{"formula": "Hf3Nb2Se8Te2", "sg": "P3m1", "case": "on the lattice of Hf3V2Se8Te2", "xc": "LDA", "calculated VBM–CBM gap [eV]": 0.00}